We ran r2SCAN on edgarbaileyite (Hg₆Si₂O₇) and found that its energy of formation is -1.35 eV/atom.
We ran r2SCAN+rVV10 on Bi2Hf5N4 [P-3m1] and found that its energy of formation is -1.45 eV/atom.
We ran r2SCAN on U2AlC [P63/mmc] and found that its energy of formation is -0.07 eV/atom.
When NaTaS₂ [P6₃/mmc, hexagonal] is calculated with r2SCAN, the energy of formation is -1.37 eV/atom.
When SrMn₃InAl₇Te₁₆ [P1, triclinic] is calculated with HSE06, the energy of formation is -0.68 eV/atom.
When InI [Cmcm, orthorhombic] is calculated with HSE06+D3, the energy of formation is -0.49 eV/atom. Experimentally, it has a formation enthalpy of -116.3 kJ/mol (298 K).
When ZnGe₂O₅ [P2₁/c, monoclinic] is calculated with r2SCAN, the energy of formation is -1.68 eV/atom.
We ran r2SCAN on Na₃Nb₄O₈ [P-6m2, hexagonal] and found that its energy of formation is -2.49 eV/atom.
When Ni₂PtGa₃ [Cmmm, orthorhombic] is calculated with PBEsol, the energy of formation is -0.49 eV/atom.
We ran HSE06 on Zn₂FeInO₅ [P6₃/mmc, hexagonal] and found that its energy of formation is -1.62 eV/atom.
When ordered InSb₀.₁₂₅P₀.₈₇₅ [F-43m, cubic] is calculated with r2SCAN+rVV10, the energy of formation is -0.30 eV/atom.
When Bi₃Ga₅O₁₂ [P2, monoclinic] is calculated with r2SCAN, the energy of formation is -1.77 eV/atom.
When Li₄AgGaAs₂Se [Cccm, orthorhombic] is calculated with HSE06, the energy of formation is -0.76 eV/atom.
When AgS3 [C2] is calculated with r2SCAN+rVV10, the energy of formation is 0.04 eV/atom.
When Ba₃Si₂Se₂ [P2₁/m, monoclinic] is calculated with r2SCAN, the energy of formation is -1.51 eV/atom.
We ran r2SCAN on V₃W₂O₁₂ [Pbcn, orthorhombic] and found that its energy of formation is -2.42 eV/atom.
When Pt₅SiSb [P4/mmm, tetragonal] is calculated with r2SCAN, the energy of formation is -0.44 eV/atom.
When gupeiite (Fe₃Si) is calculated with r2SCAN, the energy of formation is -0.20 eV/atom. In the lab, it shows a formation enthalpy of -93.8 kJ/mol (298 K).
We ran r2SCAN on Ti6InGa [Cmmm] and found that its energy of formation is -0.25 eV/atom.
When Bi₄TiS₈ [F-43m, cubic] is calculated with r2SCAN, the energy of formation is -0.61 eV/atom.
We ran r2SCAN on CaCuSb [P6₃/mmc, hexagonal] and found that its energy of formation is -0.79 eV/atom.
When OsPt₃Sb₃As₃Te₂ [P2₁, monoclinic] is calculated with r2SCAN+rVV10, the energy of formation is -0.42 eV/atom.
When Mg₃₁SnTe₂₄S₈ [Cm, monoclinic] is calculated with HSEsol, the energy of formation is -1.09 eV/atom.
We ran r2SCAN+rVV10 on Ba4Ge3Bi [Amm2] and found that its energy of formation is -0.77 eV/atom.